Task: estimate the optB88-vdW result for rock-salt europium(II) telluride (remark: the same as its TO mode, since it is a metal in this method).
Answer: νLO(Γ) 115 1/cm
Measurements on EuTe (phase not stated) find a zone-centre LO phonon of 145 cm⁻¹ (1.8 K, resonant Raman scattering).

Task: estimate the HSE06 result for BiTeI (P3m1) (remark: the highest of several in any direction).
Answer: νLO(Γ) 156 1/cm

Task: estimate the r2SCAN result for rock-salt EuS (Fm-3m) (remark: the same as its TO mode, since it is a metal in this method).
Answer: νLO(Γ) 196 1/cm
Experimentally, EuS (Fm-3m) has a zone-centre LO phonon of 278 cm⁻¹ (cubic, 2 K, IR measurement).

Task: estimate the rev-vdW-DF2 result for rock-salt niobium(IV) carbide (Fm-3m) (remark: the same as its TO mode, since it is a metal in this method).
Answer: νLO(Γ) 529 1/cm

Q: What does r²SCAN+U give for calcite-type ferric borate (remark: the highest of several in any direction; with HSE06's ε∞)?
A: The νLO(Γ) is 1377 1/cm.

Q: What does r²SCAN+rVV10 give for K4Nb6O17 (Pna21) (remark: the highest of several in any direction)?
A: The νLO(Γ) is 945 1/cm.

Task: estimate the revPBE result for aluminum tungstate (Pbcn) (remark: the highest of several in any direction).
Answer: νLO(Γ) 1004 1/cm

Task: estimate the PBE result for lithium trivanadate (P21/m) (remark: the highest of several in any direction).
Answer: νLO(Γ) 1028 1/cm

Task: estimate the LDA result for chalcopyrite-type ZGP (remark: the highest of several in any direction).
Answer: νLO(Γ) 399 1/cm

Q: What does RPBE give for rhombohedral Bi2Te3 (R-3m) (remark: it relaxed far from the starting structure; the highest of several in any direction)?
A: The νLO(Γ) is 135 1/cm.

Task: estimate the revPBE+D3 result for perovskite potassium cobalt trifluoride (Pm-3m) (remark: the highest of several).
Answer: νLO(Γ) 464 1/cm

Q: What does revPBE give for bismuthinite (Bi2S3) (Pnma) (remark: it relaxed far from the starting structure; the highest of several in any direction)?
A: The νLO(Γ) is 296 1/cm.

Q: What does r²SCAN+D4 give for Na2Ti3O7 (P21/m) (remark: the highest of several in any direction)?
A: The νLO(Γ) is 961 1/cm.

Q: What does r²SCAN+D4 give for orthorhombic antimony(III) selenide (Pnma) (remark: the highest of several in any direction)?
A: The νLO(Γ) is 232 1/cm.

Task: estimate the HSEsol result for lithium nickel phosphate (Pnma) (remark: the highest of several in any direction).
Answer: νLO(Γ) 1208 1/cm

Task: estimate the revPBE+D3 result for hausmannite (trimanganese tetroxide) (remark: D3 may have made this false; the highest of several in any direction).
Answer: νLO(Γ) 620 1/cm